Calculated properties

orthorhombic Cd5Ir6Al (space group Immm); DFT-r2SCAN; Debye temperature derived from elastic moduli: 275.8 K
monoclinic La3Al4Ge2 (space group C2/m); DFT-r2SCAN; Debye temperature derived from elastic moduli: 374.3 K
monoclinic Cd3Mg2STe4 (space group Cm); DFT-PBEsol; Debye temperature derived from elastic moduli: 176.7 K
monoclinic Zr4HfMoN6 (space group C2/m); DFT-r2SCAN; Debye temperature derived from elastic moduli: 432.4 K
orthorhombic In5N2P3 (space group Imm2); PET-OMat-S (machine-learned potential); Debye temperature derived from elastic moduli: 307.2 K
orthorhombic ordered Sn0.5Si0.5O2 (space group Cmmm); DFT-HSE06; Debye temperature derived from elastic moduli: 760.0 K
monoclinic NbW4Mo (space group C2/m); DFT-HSE06; Debye temperature derived from elastic moduli: 389.3 K
hexagonal TaCoRu (space group P6_3/mmc); DFT-PBEsol; Debye temperature derived from elastic moduli: 398.2 K
NiTi2S4 (space group C2/m); DFT-PBEsol; Debye temperature derived from elastic moduli: 511.0 K
monoclinic In4GaAlAs6 (space group Cm); PET-MAD-S 1.6+D3(BJ) (machine-learned potential); Debye temperature derived from elastic moduli: 265.4 K
tetragonal Pt2CuZn (space group I4/mmm); DFT-PBEsol; Debye temperature derived from elastic moduli: 293.2 K
orthorhombic Ga5PAs3Sb (space group Imm2); GFN1-xTB (tight binding); Debye temperature derived from elastic moduli: 275.3 K